First-principles data

Task: estimate the DFT-r2SCAN result for Cu3Lu2LaSi3 (P-6m2).
Answer: net spin moment 0.00 μB per atom

Q: What does DFT-r2SCAN give for Ta2MoBeB5 (C2)?
A: The net spin moment is 0.00 μB per atom.

Q: What does rev-vdW-DF2 give for Al2TlPS2 (P-4m2)?
A: The net spin moment is 0.00 μB per atom.

Task: estimate the rev-vdW-DF2 result for PtTe2 (P-3m1).
Answer: net spin moment 0.00 μB per atom

Q: What does r²SCAN+rVV10 give for PtAu2In2 (P-3m1)?
A: The net spin moment is 0.00 μB per atom.

Task: estimate the DFT-r2SCAN result for CsPb4LaF12 (C2).
Answer: net spin moment 0.00 μB per atom

Q: What does r²SCAN+rVV10 give for brucite (magnesium dihydroxide)?
A: The net spin moment is 0.00 μB per atom.

Q: What does r²SCAN+rVV10 give for AlZr2N MAX phase?
A: The net spin moment is 0.00 μB per atom.

Q: What does DFT-r2SCAN give for Ir4ErB4 (P42/nmc) (remark: 4f moments left out)?
A: The net spin moment is 0.00 μB per atom.

Q: What does DFT-r2SCAN give for Al9Co2Eu (P6/mmm)?
A: The net spin moment is 0.58 μB per atom.

Q: What does r²SCAN+rVV10 give for UO2Br2 (uranyl dibromide) (R-3m)?
A: The net spin moment is 0.00 μB per atom.

Q: What does r²SCAN+rVV10 give for AlHfAu2 (Fm-3m)?
A: The net spin moment is 0.00 μB per atom.